compound  symmetry  system  functional  remark  result  experiment
NiCo3Si4  R3  +3% biaxial strain in the (0001) plane  DFT (PBE)  -  DOS within ~0.2 eV of E_F 0.408 states/eV per atom; avg. in-plane stress (+ = tension) 10.67 GPa  -
rock-salt scandium nitride  -  -  DFT-LDA  -  DOS within ~0.2 eV of E_F 0.035 states/eV per atom; G_VRH 172.2 GPa; polycrystalline Young's modulus (Hill) 409.9 GPa; c11 446.1 GPa; c12 108.0 GPa; c44 174.3 GPa  -
CdSe  Fm-3m  -  RPBE  doubtful  DOS within ~0.2 eV of E_F 0.127 states/eV per atom  -
dhcp Al  P63/mmc  +1% biaxial strain in the (0001) plane  DFT (r2SCAN)  -  DOS within ~0.2 eV of E_F 0.369 states/eV per atom; average band velocity magnitude at E_F 13.69 10⁵ m/s; energy relative to the unstrained structure 2.117 meV per atom; avg. in-plane stress (+ = tension) 1.969 GPa  -
TiVCN  R3m  +2% uniaxial strain along [1-100]  RPBE  -  DOS within ~0.2 eV of E_F 0.428 states/eV per atom; average band velocity magnitude at E_F 4.290 10⁵ m/s  -
L10 FeNi  -  +1% biaxial strain in the (001) plane  DFT (r2SCAN)  -  DOS within ~0.2 eV of E_F 0.621 states/eV per atom; average band velocity magnitude at E_F 5.121 10⁵ m/s; near-E_F spin polarization -57.81 %; largest local spin magnetic moment μ_spin 2.927 μB; energy relative to the unstrained structure 1.526 meV per atom; avg. in-plane stress (+ = tension) 2.627 GPa  unstrained Fe0.5Ni0.5 (alloy, Fm-3m): ordered moment 2.6 μB (for Fe, neutron diffraction and magnetometry)
AgCu2Al  R3m  -  DFT (r2SCAN)  -  DOS within ~0.2 eV of E_F 0.260 states/eV per atom  -
calcium disilicide (CaSi2)  P-3m1  on the lattice of BaSi2  DFT (PBE)  -  DOS within ~0.2 eV of E_F 0.191 states/eV per atom  -
triiron aluminide (Fe3Al)  P63/mmc  at 12 GPa  DFT (PBE)  -  DOS within ~0.2 eV of E_F 0.814 states/eV per atom; near-E_F spin polarization 1.76 %; largest local spin magnetic moment μ_spin 2.104 μB; relative enthalpy ΔH vs. the Fm-3m polymorph 37.23 meV per atom  Fe3Al (phase not stated) at ambient pressure: ordered moment 1.46 μB (for Fe, Fe_A site, simple-cubic sublattice, neutron diffraction)
D022-Ga3Ti  -  -  DFT (PBE)  -  DOS within ~0.2 eV of E_F 0.374 states/eV per atom; average band velocity magnitude at E_F 5.404 10⁵ m/s  -
CoFeCaSb2  I-4m2  -  DFT (PBE)  not the ground state  DOS within ~0.2 eV of E_F 0.927 states/eV per atom; near-E_F spin polarization -13.70 %; largest local spin magnetic moment μ_spin 1.702 μB  -
ScGe2TaS6  Fm-3m  -  DFT (r2SCAN)  -  DOS within ~0.2 eV of E_F 0.216 states/eV per atom  -
AlB3N2Sb2  P3m1  at 1 GPa  MS2  -  DOS within ~0.2 eV of E_F 0.215 states/eV per atom  -
millerite (nickel(II) sulfide)  -  +2% biaxial strain in the (0001) plane  RPBE  -  DOS within ~0.2 eV of E_F 0.498 states/eV per atom  -
TiNb2MoN4  P3m1  +1% biaxial strain in the (11-20) plane, other dimensions held  DFT (r2SCAN)  -  DOS within ~0.2 eV of E_F 0.372 states/eV per atom; energy relative to the unstrained structure 4.893 meV per atom; avg. in-plane stress (+ = tension) 7.751 GPa  -
NbReS2Se2  P3m1  -  rev-vdW-DF2  -  DOS within ~0.2 eV of E_F 0.783 states/eV per atom  -